DFT results

H-doped cubic SrTiO3 (Pm-3m) with 1.23% of the O sites substituted (6.2×10²⁰ cm⁻³), periodic array of neutral dopants, at the undoped r2SCAN lattice, no spin-orbit coupling / r2SCAN meta-GGA (remark: not checked against measurements) / energy shift of the top of the valence band on doping, with the cores of the host atoms lined up: -0.047 eV / unfolded spectral weight of the valence band maximum: 96 % / proportion of the VBM wavefunction residing on H: 0.0 % / EC(doped) − EC(undoped) with the host cores aligned: 0.047 eV / band-unfolding weight of the CBM state: 99 % / projection of the CBM state onto H: 0.0 %
F-43m GaAs containing 3.4×10²⁰ cm⁻³ of Sc_Ga defects (1.56% of Ga sites), periodic array of neutral dopants, at the undoped r2SCAN lattice, no spin-orbit coupling / LAK on r²SCAN geometries (remark: not checked against measurements) / energy shift of the top of the valence band on doping, with the cores of the host atoms lined up: -0.033 eV / unfolded spectral weight of the valence band maximum: 98 % / proportion of the VBM wavefunction residing on Sc: 1.7 % / EC(doped) − EC(undoped) with the host cores aligned: 0.021 eV / band-unfolding weight of the CBM state: 95 % / projection of the CBM state onto Sc: 0.0 %
F-43m GaAs containing 6.9×10²⁰ cm⁻³ of Ca_Ga defects (3.12% of Ga sites), periodic array of neutral dopants, at the undoped r2SCAN lattice, no spin-orbit coupling / HSE06 on r²SCAN geometries (remark: not checked against measurements) / energy shift of the top of the valence band on doping, with the cores of the host atoms lined up: 0.074 eV / unfolded spectral weight of the valence band maximum: 92 % / proportion of the VBM wavefunction residing on Ca: 2.4 % / EC(doped) − EC(undoped) with the host cores aligned: 0.045 eV / band-unfolding weight of the CBM state: 90 % / projection of the CBM state onto Ca: 0.0 %
GaN (hexagonal, P63mc) with 6.25% B occupancy on the Ga site (2.7×10²¹ cm⁻³), periodic array of neutral dopants, at the undoped r2SCAN lattice, no spin-orbit coupling / r2SCAN meta-GGA (remark: not checked against measurements) / energy shift of the top of the valence band on doping, with the cores of the host atoms lined up: 0.038 eV / unfolded spectral weight of the valence band maximum: 94 % / proportion of the VBM wavefunction residing on B: 0.1 % / EC(doped) − EC(undoped) with the host cores aligned: -0.104 eV / band-unfolding weight of the CBM state: 95 % / projection of the CBM state onto B: 3.3 %